Os2GaP (P2_1) by PBE => mean distance from the Os site to its first shell of neighbours 2.407 Å